trigonal Pb3AsF3 [P3m1] / HSE06 with spin-orbit coupling / linear spin-splitting coefficient at the conduction band minimum (HSE06) 0.69 eV Å / HSE06 overall share of conduction-band-edge spins along a single axis 50 % / Eg^dir − Eg (HSE06+SOC) 0.26 eV / HSE06-calculated overall uniaxial share of spin polarisation at the valence band edge 50 % / valley splitting at the valence band maximum (HSE06) 0.000 meV / Rashba contribution to the spin texture at the conduction band edge (HSE06) 48 %
monoclinic Bi(OH)Te·2H2O [Cm] / HSE06 with spin-orbit coupling / linear spin-splitting coefficient at the conduction band minimum (HSE06) 0.16 eV Å / HSE06 overall share of conduction-band-edge spins along a single axis 53 % / Eg^dir − Eg (HSE06+SOC) 0.00 eV / HSE06-calculated overall uniaxial share of spin polarisation at the valence band edge 58 % / valley splitting at the valence band maximum (HSE06) 0.000 meV / Rashba contribution to the spin texture at the conduction band edge (HSE06) 100 %
trigonal (NH4)2BiTeF3 [P3m1] / HSE06 with spin-orbit coupling / linear spin-splitting coefficient at the conduction band minimum (HSE06) 0.23 eV Å / HSE06 overall share of conduction-band-edge spins along a single axis 50 % / Eg^dir − Eg (HSE06+SOC) 0.00 eV / valley splitting at the valence band maximum (HSE06) 0.000 meV / Rashba contribution to the spin texture at the conduction band edge (HSE06) 100 % / HSE06 Rashba fraction of the VBM spin texture 0.00 %
trigonal TlPb2BiAsF5 [P3m1] / HSE06 with spin-orbit coupling / linear spin-splitting coefficient at the conduction band minimum (HSE06) 2.42 eV Å / HSE06 overall share of conduction-band-edge spins along a single axis 50 % / Eg^dir − Eg (HSE06+SOC) 0.00 eV / HSE06-calculated overall uniaxial share of spin polarisation at the valence band edge 50 % / valley splitting at the valence band maximum (HSE06) 0.000 meV / Rashba contribution to the spin texture at the conduction band edge (HSE06) 100 %